Computed values

Within r2SCAN+rVV10, TaS2 (tantalum(IV) sulfide) (space group C2/m, no. 12) is found to have an avg. Bader vol. (Ta) of 12.1 Å³ and an avg. Bader vol. (S) of 23.2 Å³.

Within r2SCAN+U shifted to the HSE06 gap, CsFeSe2O8 (space group P-3m1, no. 164) is found to have a static index of refraction (electronic only) of 1.71, an ε_inf of 2.93, a RI at 589 nm of 1.75, a long-wavelength birefringence of 0.008, a birefringence at 589 nm of 0.013 and an Abbe number (νd) of 21.

Ca3Au2Pb3 (space group P-62m) was studied in r2SCAN, where its reflectance at 450 nm equals 52 %, its reflectance at 550 nm equals 65 %, its reflectance at 633 nm equals 76 % and its reflectance at 650 nm equals 76 %.

TlKSiTe2S (space group C2/m, no. 12) was studied in r2SCAN+rVV10 shifted to the HSE06 gap, where its computed absorption threshold measured from the band-gap energy equals 0.15 eV, its photon energy hν at the 10 per micron onset of direct absorption equals 2.81 eV, its direct absorption coefficient at 589 nm equals 0.00 per μm and its maximum theoretical PV efficiency for a 0.5-micrometer-thick absorber (direct absorption only) equals 16.0 %.

Ta2WMo2Si3 (space group Ibam) was studied in r2SCAN, where its plasma frequency equals 2.81 eV, its rms band velocity at the Fermi level equals 3.30 ×10⁵ m/s, its figure of merit ρ0λ equals 21.7 ×10⁻¹⁶ Ω m², its minimum plasma energy ħω_p equals 2.33 eV, its plasma frequency along the direction where it is highest equals 3.23 eV and its ρλ along the most favorable axis equals 16.4 ×10⁻¹⁶ Ω m².

Within r2SCAN, Sr3FeN3 (space group P63/m) is found to have a single-crystal elastic constant C11 of 99.2 GPa, a single-crystal elastic constant C12 of 25.6 GPa, a single-crystal elastic constant C13 of 42.2 GPa, a single-crystal elastic constant C33 of 142 GPa and a single-crystal elastic constant C44 of 34.3 GPa.

Within r2SCAN, SnPd14Te (space group P4/mmm, no. 123) is found to have an electric field gradient Vzz at Sn of -3.57 ×10²¹ V/m², a quadrupole asymmetry parameter for tin of 0.00, an electric field gradient Vzz at Te of -4.77 ×10²¹ V/m² and a quadrupole asymmetry parameter for tellurium of 0.00.

VO(SeO3) (space group P21/c) was studied in r2SCAN+U, where its avg. Bader vol. (V) equals 7.5 Å³, its avg. Bader vol. (Se) equals 14.2 Å³ and its avg. Bader vol. (O) equals 13.9 Å³.

Within r2SCAN, AlNaOS (space group Pmc21, no. 26) is found to have a computed Eg of 4.09 eV.

WTiCa2O6 (space group P-1, no. 2) was studied in r2SCAN+U, where its hole effective mass at 3° from the normal to the ab plane equals 1.9 m0, its effective mass of holes in a direction inclined at 3° to [110] equals 4.0 m0 and its effective mass of holes in a direction inclined at 4° to [1−10] equals 12 m0.

Within r2SCAN, CuCo2Y5 (space group I4/mcm, no. 140) is found to have a formation energy from the elements of -0.07 eV/atom.

Within r2SCAN, InPt6Ta (space group P4/mmm, no. 123) is found to have an absorption cross section per unit volume of a small sphere in water from 400 to 700 nm of 7.9 μm²/μm³ and an absorption cross section per unit volume of a small sphere in water from 700 to 1350 nm of 2.2 μm²/μm³.

Within r2SCAN, Fe4Ge (space group P-1) is found to have a magnetic moment per atom of 2.07 Bohr magnetons per atom.

Within r2SCAN shifted to the HSE06 gap, InSc3Li4S8 (space group R-3m, no. 166) is found to have a RI at 589 nm (polarization ⊥ c) of 2.74 and a refractive index n in the crystallographic c direction at λ = 589 nm of 2.52.

Bi3Ca5O (space group I4/mcm, no. 140) was studied in r2SCAN+rVV10, where its partial DOS of Ca 3d states at EF per eV and Ca atom equals 0.17, its partial DOS of Bi 6s states at EF per eV and Bi atom equals 0.015, its partial DOS of Bi 6p states at EF per eV and Bi atom equals 0.57 and its partial DOS of O 2p states at EF per eV and O atom equals 0.019.

Within r2SCAN, Co5MnCr2 (space group I4/mmm, no. 139) is found to have a logarithmic derivative of the magnetic moment with respect to volume of 1.08 and a bulk modulus under hydrostatic loading of 135 GPa.